Simulation summary

rev-vdW-DF2 gives trigonal TiPt3S4Se4 (P3m1, No. 156) (at a pressure of 1 GPa) a density of states within about 0.4 eV of the Fermi level of 0.327 states/eV per atom.

WC gives monoclinic Nb2WO8 (Cm, No. 8) a density of states within about 0.4 eV of the Fermi level of 0.055 states/eV per atom.

AM05 predicts that Mg5Co6Al (Immm) has a density of states within about 0.4 eV of the Fermi level of 1.019 states/eV per atom and a spin polarisation near the Fermi level of -58.86 %.

AM05 predicts that orthorhombic HfV2Ta6C6 (Immm, No. 71) has a density of states within about 0.4 eV of the Fermi level of 0.475 states/eV per atom.

r2SCAN+rVV10 gives TaW3Se8 (P-6m2) (+1.6% biaxial strain in the (0001) plane, other dimensions held) a density of states within about 0.4 eV of the Fermi level of 0.197 states/eV per atom.

r2SCAN gives monoclinic Nb4CoPt3Al4 (Pm, No. 6) (-1.6% [010] uniaxial strain) a density of states within about 0.4 eV of the Fermi level of 0.547 states/eV per atom, an energy relative to the unstrained cell of 1.067 meV/atom and a uniaxial stress, positive in tension of -1.373 GPa.

BEEF-vdW gives Pd7Ge4 (Imm2) a density of states within about 0.4 eV of the Fermi level of 0.341 states/eV per atom.

r2SCAN predicts that monoclinic Fe13Co2 (C2/m, No. 12) has a density of states within about 0.4 eV of the Fermi level of 0.610 states/eV per atom, a spin polarisation near the Fermi level of -55.07 % and a largest spin moment on one atom of 2.847 μB.

HSE06+D3(BJ) gives triclinic C8H6P2O2Te4 (P-1, No. 2) (at a pressure of 1.5 GPa) a density of states within about 0.4 eV of the Fermi level of 0.072 states/eV per atom.

WC predicts that Cr2TiNbN4 (P2/m) (spins up-up-down) has a density of states within about 0.4 eV of the Fermi level of 0.476 states/eV per atom, a spin polarisation near the Fermi level of -5.34 %, a largest spin moment on one atom of 1.936 μB and an energy relative to the parallel start of 34.09 meV per Cr atom.

r2SCAN gives TiNb11 (Immm) (at 8 GPa) a density of states within about 0.4 eV of the Fermi level of 1.341 states/eV per atom.

PBEsol gives rhombohedral Pb2Si5C5Sn2 (R3m, No. 160) a density of states within about 0.4 eV of the Fermi level of 0.259 states/eV per atom.

r2SCAN predicts that monoclinic TiVPd10 (C2/m, No. 12) has a density of states within about 0.4 eV of the Fermi level of 0.814 states/eV per atom, a spin polarisation near the Fermi level of 22.17 % and a largest spin moment on one atom of 1.652 μB.

HSE06 predicts that trigonal Sn7Si2C3 (P3m1, No. 156) has a density of states within about 0.4 eV of the Fermi level of 0.302 states/eV per atom.

GFN1-xTB (tight binding) predicts that monoclinic WTiSSe3 (C2/m, No. 12) (at a pressure of 1.5 GPa) has a density of states within about 0.4 eV of the Fermi level of 0.770 states/eV per atom.

r2SCAN gives monoclinic La2Fe2SiGe3 (Pm, No. 6) a density of states within about 0.4 eV of the Fermi level of 0.525 states/eV per atom.